Rb2ZrCl2I4 (C2/m, #12)
functional: r²SCAN
remark: doubtful
mean electron mass: 1.62 m_e